## clean GaP(110) surface, reaction Sb(CH3)3(g) → Sb(CH3)2* + CH3* (dissociative adsorption; Sb(CH3)2 goes to the P atom and CH3 to the Ga atom) at two bonded surface atoms (bare Ga and bare P), 1.25 nm² supercell
r2SCAN+rVV10 results
equilibrium length of the product's newly created Sb-P bond: 2.55 Å
equilibrium length of the product's newly created C-Ga bond: 1.98 Å